Task: estimate the DFT (r2SCAN) result for CaZr2ON2 [I4/mmm].
Answer: E_f -2.27 eV/atom